According to r²SCAN, Ti5W3B4N4 (Pmm2) has a ΔH_f of -1.24 eV atom⁻¹. According to r²SCAN, KNaSnSi (C2/c) has a ΔH_f of -0.16 eV atom⁻¹.